Calculated properties

band alignment in G0W0 (on r2SCAN's bands) run on cubic double perovskite Ba2MgWO6(110) surface (remark: about 1.9 eV less on a face of like energy) finished: G0W0 ionization potential of the most stable surface = 7.30 eV, G0W0 electron affinity = 2.51 eV
band alignment in G0W0 (on r2SCAN's bands) run on triclinic Ho4Zr3O12(01-2) surface in P-1, #2 (remark: 4f levels left out) finished: G0W0 ionization potential of the most stable surface = 7.94 eV, E_vac − E_CBM (G0W0, most stable face) = 1.50 eV